## ZrSr3Ba3O8 (C2/m)
PBEsol results
remark: doubtful: two programs disagree under PBEsol
E_mix (ref. Sr6ZrO8 and Ba6ZrO8, both Fm-3m): 24.91 meV atom⁻¹